Computed values

compound  space group  system  theory  remark  result
LiAl₂AsS₂  Cmc2₁  P_S center  the study of a defect (r2SCAN, along one configuration coordinate)  -  acceptor-related photoluminescence bandwidth (room temperature) 0.39 eV; Huang–Rhys parameter S of the defect center 10.6
KAl₂PSe₂  P4̄m2  As_Se center  r2SCAN meta-GGA  -  acceptor-related photoluminescence bandwidth (room temperature) 0.37 eV; Huang–Rhys parameter S of the defect center 13.4
LiAgZnGaAlS₅  P2₁  P_S center  the study of a defect (r2SCAN, along one configuration coordinate)  -  acceptor-related photoluminescence bandwidth (room temperature) 0.32 eV; Huang–Rhys parameter S of the defect center 8.4
TiOsO3  R-3  N on O's site  the study of a defect (r2SCAN+rVV10, along one configuration coordinate)  -  acceptor-related photoluminescence bandwidth (room temperature) 0.30 eV; Huang–Rhys parameter S of the defect center 4.9
chalcopyrite ZnGeP2  I-42d  Si on P's site  the study of a defect (r2SCAN, along one configuration coordinate)  -  acceptor-related photoluminescence bandwidth (room temperature) 0.22 eV; Huang–Rhys parameter S of the defect center 4.5
CsScSe₂  C2/c  As_Se center  the study of a defect (r2SCAN, along one configuration coordinate)  -  acceptor-related photoluminescence bandwidth (room temperature) 0.40 eV; Huang–Rhys parameter S of the defect center 15.6
K₂PdSi₅S₁₂  P4/mbm  P_S center  r2SCAN meta-GGA  -  acceptor-related photoluminescence bandwidth (room temperature) 0.37 eV
Cu₂GaAlO₄  Pbcn  N_O center  the study of a defect (r2SCAN, along one configuration coordinate)  -  acceptor-related photoluminescence bandwidth (room temperature) 0.24 eV
InAl₂N₃  Cmc2₁  C_N center  the study of a defect (r2SCAN+rVV10, along one configuration coordinate)  -  acceptor-related photoluminescence bandwidth (room temperature) 0.48 eV; Huang–Rhys parameter S of the defect center 8.6
CrO3  Ama2  P on Cr's site  r2SCAN+rVV10  -  acceptor-related photoluminescence bandwidth (room temperature) 0.59 eV
Mg₂HgTe₃  Cmc2₁  Sb_Te center  the study of a defect (r2SCAN+rVV10, along one configuration coordinate)  -  acceptor-related photoluminescence bandwidth (room temperature) 0.31 eV; Huang–Rhys parameter S of the defect center 12.9
ordered SiTe₁.₂₅Se₀.₇₅  I4̄  Sb_Te center  the study of a defect (r2SCAN, along one configuration coordinate)  -  acceptor-related photoluminescence bandwidth (room temperature) 0.29 eV; Huang–Rhys parameter S of the defect center 6.3
Hf3Zr3Mo4N6S8Br4F2  P3  P on S's site  the study of a defect (r2SCAN+rVV10, along one configuration coordinate)  -  acceptor-related photoluminescence bandwidth (room temperature) 0.25 eV; Huang–Rhys parameter S of the defect center 3.8
ordered Mg₀.₅Zn₀.₅Se  Pmc2₁  Li_Mg center  the study of a defect (r2SCAN, along one configuration coordinate)  -  acceptor-related photoluminescence bandwidth (room temperature) 0.39 eV; Huang–Rhys parameter S of the defect center 19.4
Mg3RuI8  R-3m  Li on Mg's site  the study of a defect (r2SCAN, along one configuration coordinate)  relaxed again to a volume 10% larger than its try's  acceptor-related photoluminescence bandwidth (room temperature) 0.20 eV
Cs₂PdSi₅S₁₂  I4/mcm  P_S center  r2SCAN meta-GGA  -  acceptor-related photoluminescence bandwidth (room temperature) 0.43 eV; Huang–Rhys parameter S of the defect center 7.6
wurtzite MgTe  -  Sb_Te center  the study of a defect (r2SCAN+rVV10, along one configuration coordinate)  -  acceptor-related photoluminescence bandwidth (room temperature) 0.35 eV; Huang–Rhys parameter S of the defect center 14.6
Pb₅Zr₂Ti₃O₁₅  Pmm2  Tl_Pb center  r2SCAN meta-GGA  -  acceptor-related photoluminescence bandwidth (room temperature) 0.60 eV
Li2Y14IrO14I18Cl  P-1  Ca on Y's site  the study of a defect (r2SCAN, along one configuration coordinate)  -  acceptor-related photoluminescence bandwidth (room temperature) 0.32 eV; Huang–Rhys parameter S of the defect center 16.4
AgPHSF  P2₁/c  Pd_Ag center  the study of a defect (r2SCAN, along one configuration coordinate)  -  acceptor-related photoluminescence bandwidth (room temperature) 0.58 eV; Huang–Rhys parameter S of the defect center 26.0
Ag3ScSb2S6  R3  Pd on Ag's site  the study of a defect (r2SCAN+rVV10, along one configuration coordinate)  -  acceptor-related photoluminescence bandwidth (room temperature) 0.22 eV
MgBeTe₂  Pna2₁  Sb_Te center  the study of a defect (r2SCAN+rVV10, along one configuration coordinate)  -  acceptor-related photoluminescence bandwidth (room temperature) 0.29 eV; Huang–Rhys parameter S of the defect center 7.3
Li₄Ba₃Cu₂Ge₂SiS₁₂  C2  P_S center  r2SCAN meta-GGA  -  acceptor-related photoluminescence bandwidth (room temperature) 0.33 eV
KAgMgSnO₄  P2₁/c  Pd_Ag center  the study of a defect (r2SCAN+rVV10, along one configuration coordinate)  -  acceptor-related photoluminescence bandwidth (room temperature) 0.37 eV; Huang–Rhys parameter S of the defect center 4.0
AgGaAl₂S₅  P2₁  P_S center  the study of a defect (r2SCAN, along one configuration coordinate)  -  acceptor-related photoluminescence bandwidth (room temperature) 0.32 eV; Huang–Rhys parameter S of the defect center 8.4
AgInGeS₄  I4̄  Ga_Ge center  the study of a defect (r2SCAN, along one configuration coordinate)  -  acceptor-related photoluminescence bandwidth (room temperature) 0.20 eV
CuBe2GaS4  I-4  P on S's site  the study of a defect (r2SCAN, along one configuration coordinate)  -  acceptor-related photoluminescence bandwidth (room temperature) 0.29 eV; Huang–Rhys parameter S of the defect center 4.1
ZnTiN2  Pna21  C on N's site  the study of a defect (r2SCAN, along one configuration coordinate)  -  acceptor-related photoluminescence bandwidth (room temperature) 0.41 eV; Huang–Rhys parameter S of the defect center 5.5
K₈Ag₈Mg₈HfSn₇O₃₂  P1  Pd_Ag center  the study of a defect (r2SCAN+rVV10, along one configuration coordinate)  -  acceptor-related photoluminescence bandwidth (room temperature) 0.38 eV; Huang–Rhys parameter S of the defect center 5.5
wurtzite ZnS  P6₃mc  P_S center  the study of a defect (r2SCAN+rVV10, along one configuration coordinate)  -  acceptor-related photoluminescence bandwidth (room temperature) 0.33 eV; Huang–Rhys parameter S of the defect center 10.1
LiAgMgGaAlS₅  P2₁  P_S center  the study of a defect (r2SCAN, along one configuration coordinate)  -  acceptor-related photoluminescence bandwidth (room temperature) 0.36 eV; Huang–Rhys parameter S of the defect center 10.7
Cu₆Mg₃As₄S₁₂  R3  Ni_Cu center  the study of a defect (r2SCAN, along one configuration coordinate)  -  acceptor-related photoluminescence bandwidth (room temperature) 0.18 eV